Simulation summary

Crystal, Space group, Method, Zinc electric field gradient (V_zz) [×10²¹ V/m²], Zn-site field-gradient asymmetry parameter, Size of the Zn NMR quadrupolar coupling C_Q [MHz], Highest-frequency Zn NQR line [MHz]
Sc8PtZn2 intermetallic, C2/m, r²SCAN, -4.56, 0.30, 13.4, 3.96